ScZn2 (P6/mmm)
functional: r²SCAN
bulk elastic modulus: 86 GPa

CsPr3Ru6Ir2Si6As2 (P-4m2)
functional: r²SCAN
bulk elastic modulus: 92 GPa

Sc6ThHf7N14 (scandium thorium hafnium nitride) (R-3)
functional: r²SCAN
bulk elastic modulus: 235 GPa

CeHf2N4 (cerium hafnium nitride) (Cmcm)
functional: r²SCAN
bulk elastic modulus: 216 GPa